Crystal  Space group  System  Theory  Volume [Å³/atom]
MnCo3Al2  P-3m1  -  DFT-PBEsol  11.2
GeAs2O7  P63/m  -  DFT-PBEsol  13.8
ScInGa2O6  Imm2  -  DFT-HSE06  11.3
YFeB  P4/nmm  at 8 GPa  DFT (LDA)  13.3
Li2YLuS4  I-4m2  -  WC  19.4
Cu2GeSn3O6  Cm  -  DFT-r2SCAN  15.9
Zr2V2C3N  R-3m  -  DFT-HSE06  10.5
ZrNb3Si2  Fmm2  -  DFT-PBEsol  16.6